First-principles data

[r²SCAN + SOC] trigonal As2YbZn2 (P-3m1), free holes (remark: The undoped crystal's own electrons and holes change the coefficient by 10 μV/K or more up to 10²¹ per cm³ at 300 K, up to 10²¹ at 600 K and up to 10²¹ at 900 K, and the second set's often at heavier doping and lower temperature too. Those values, of which some even have their sign reversed, hang on the overlap, and on giving electrons and holes the same relaxation time. r2SCAN can close a real gap. HSE06 gives these bands a gap of 0.55 eV; The holes are so heavy that they may hop rather than move in bands, which the calculation assumes): absolute Seebeck coefficient S(T = 600 K) at doping level N = 1e+18 cm⁻³ = -73 uV/K, absolute Seebeck coefficient S(T = 600 K) at doping level N = 1e+19 cm⁻³ = -73 uV/K, absolute Seebeck coefficient S(T = 600 K) at doping level N = 1e+20 cm⁻³ = -74 uV/K, absolute Seebeck coefficient S(T = 600 K) at doping level N = 1e+21 cm⁻³ = -81 uV/K
[HSE06 + SOC] triclinic aluminum vanadate (P-1), conduction electrons (remark: The electrons are so heavy that they may hop rather than move in bands, which the calculation assumes): absolute Seebeck coefficient S(T = 600 K) at doping level N = 1e+18 cm⁻³ = -851 uV/K, absolute Seebeck coefficient S(T = 600 K) at doping level N = 1e+19 cm⁻³ = -653 uV/K, absolute Seebeck coefficient S(T = 600 K) at doping level N = 1e+20 cm⁻³ = -454 uV/K, absolute Seebeck coefficient S(T = 600 K) at doping level N = 1e+21 cm⁻³ = -256 uV/K
[r²SCAN + SOC] monoclinic barium hydroxide (P21/c), free holes (remark: The holes are so heavy that they may hop rather than move in bands, which the calculation assumes): absolute Seebeck coefficient S(T = 600 K) at doping level N = 1e+18 cm⁻³ = 771 uV/K, absolute Seebeck coefficient S(T = 600 K) at doping level N = 1e+19 cm⁻³ = 572 uV/K, absolute Seebeck coefficient S(T = 600 K) at doping level N = 1e+20 cm⁻³ = 375 uV/K, absolute Seebeck coefficient S(T = 600 K) at doping level N = 1e+21 cm⁻³ = 185 uV/K
[HSE06 + SOC] tungsten aluminum boride MAB phase, conduction electrons: absolute Seebeck coefficient S(T = 600 K) at doping level N = 1e+18 cm⁻³ = -24 uV/K, absolute Seebeck coefficient S(T = 600 K) at doping level N = 1e+19 cm⁻³ = -24 uV/K, absolute Seebeck coefficient S(T = 600 K) at doping level N = 1e+20 cm⁻³ = -25 uV/K, absolute Seebeck coefficient S(T = 600 K) at doping level N = 1e+21 cm⁻³ = -25 uV/K
[HSE06 + SOC] monoclinic strontium gallate (P21/c), free holes (remark: The holes are so heavy that they may hop rather than move in bands, which the calculation assumes): absolute Seebeck coefficient S(T = 600 K) at doping level N = 1e+18 cm⁻³ = 744 uV/K, absolute Seebeck coefficient S(T = 600 K) at doping level N = 1e+19 cm⁻³ = 545 uV/K, absolute Seebeck coefficient S(T = 600 K) at doping level N = 1e+20 cm⁻³ = 346 uV/K, absolute Seebeck coefficient S(T = 600 K) at doping level N = 1e+21 cm⁻³ = 132 uV/K
[HSE06 + SOC] tetragonal lanthanum gallate (I4/mcm), conduction electrons: absolute Seebeck coefficient S(T = 600 K) at doping level N = 1e+18 cm⁻³ = -510 uV/K, absolute Seebeck coefficient S(T = 600 K) at doping level N = 1e+19 cm⁻³ = -314 uV/K, absolute Seebeck coefficient S(T = 600 K) at doping level N = 1e+20 cm⁻³ = -136 uV/K
[HSE06 + SOC] delta1-lithium zinc phosphate, conduction electrons: absolute Seebeck coefficient S(T = 600 K) at doping level N = 1e+18 cm⁻³ = -502 uV/K, absolute Seebeck coefficient S(T = 600 K) at doping level N = 1e+19 cm⁻³ = -306 uV/K, absolute Seebeck coefficient S(T = 600 K) at doping level N = 1e+20 cm⁻³ = -130 uV/K
[r²SCAN + SOC] Cu2AlBS4 (I-4), holes: absolute Seebeck coefficient S(T = 600 K) at doping level N = 1e+18 cm⁻³ = 760 uV/K, absolute Seebeck coefficient S(T = 600 K) at doping level N = 1e+19 cm⁻³ = 562 uV/K, absolute Seebeck coefficient S(T = 600 K) at doping level N = 1e+20 cm⁻³ = 367 uV/K, absolute Seebeck coefficient S(T = 600 K) at doping level N = 1e+21 cm⁻³ = 188 uV/K
[r²SCAN + SOC] monoclinic CCl2N2Sr2 (C2/m), conduction electrons: absolute Seebeck coefficient S(T = 600 K) at doping level N = 1e+18 cm⁻³ = -500 uV/K, absolute Seebeck coefficient S(T = 600 K) at doping level N = 1e+19 cm⁻³ = -305 uV/K, absolute Seebeck coefficient S(T = 600 K) at doping level N = 1e+20 cm⁻³ = -139 uV/K, absolute Seebeck coefficient S(T = 600 K) at doping level N = 1e+21 cm⁻³ = -97 uV/K
[r²SCAN + SOC] rhombohedral Ag3F3MoO3 (R3), conduction electrons: absolute Seebeck coefficient S(T = 600 K) at doping level N = 1e+18 cm⁻³ = -673 uV/K, absolute Seebeck coefficient S(T = 600 K) at doping level N = 1e+19 cm⁻³ = -475 uV/K, absolute Seebeck coefficient S(T = 600 K) at doping level N = 1e+20 cm⁻³ = -277 uV/K, absolute Seebeck coefficient S(T = 600 K) at doping level N = 1e+21 cm⁻³ = -90 uV/K
[HSE06 + SOC] SrTa2O6 (P-31m), holes: absolute Seebeck coefficient S(T = 600 K) at doping level N = 1e+18 cm⁻³ = 813 uV/K, absolute Seebeck coefficient S(T = 600 K) at doping level N = 1e+19 cm⁻³ = 614 uV/K, absolute Seebeck coefficient S(T = 600 K) at doping level N = 1e+20 cm⁻³ = 416 uV/K, absolute Seebeck coefficient S(T = 600 K) at doping level N = 1e+21 cm⁻³ = 220 uV/K
[r²SCAN + SOC] triclinic O12Y4Zr3 (P-1), free holes: absolute Seebeck coefficient S(T = 600 K) at doping level N = 1e+18 cm⁻³ = 801 uV/K, absolute Seebeck coefficient S(T = 600 K) at doping level N = 1e+19 cm⁻³ = 602 uV/K, absolute Seebeck coefficient S(T = 600 K) at doping level N = 1e+20 cm⁻³ = 404 uV/K, absolute Seebeck coefficient S(T = 600 K) at doping level N = 1e+21 cm⁻³ = 210 uV/K